## an isolated pair of neutral Kr atoms, lowest electronic state found, spin-unrestricted
scalar-relativistic r²SCAN results
S² expectation value at an internuclear distance of 2.2 Å: 0.00
S² expectation value at an internuclear distance of 2.4 Å: 0.00
S² expectation value at an internuclear distance of 2.6 Å: 0.00
S² expectation value at an internuclear distance of 2.8 Å: 0.00
S² expectation value at an internuclear distance of 3 Å: 0.00
S² expectation value at an internuclear distance of 3.25 Å: 0.00

## isolated neutral O–Nb atom pair, lowest electronic state found, unrestricted calculation
scalar-relativistic r²SCAN results
S² expectation value at an internuclear distance of 1 Å: 3.75
S² expectation value at an internuclear distance of 1.1 Å: 3.76
S² expectation value at an internuclear distance of 1.2 Å: 3.76
S² expectation value at an internuclear distance of 1.3 Å: 3.76
S² expectation value at an internuclear distance of 1.4 Å: 3.76

## isolated neutral P–Sb atom pair, lowest electronic state found, unrestricted calculation
scalar-relativistic r²SCAN results
S² expectation value at an internuclear distance of 0.7 Å: 0.00
S² expectation value at an internuclear distance of 0.8 Å: 0.00
S² expectation value at an internuclear distance of 0.9 Å: 0.00
S² expectation value at an internuclear distance of 1 Å: 0.00
S² expectation value at an internuclear distance of 1.1 Å: 0.00
S² expectation value at an internuclear distance of 1.2 Å: 0.00

## isolated neutral K–Au atom pair, lowest electronic state found, unrestricted calculation
scalar-relativistic r²SCAN results
S² expectation value at an internuclear distance of 2.2 Å: 0.00
S² expectation value at an internuclear distance of 2.4 Å: 0.00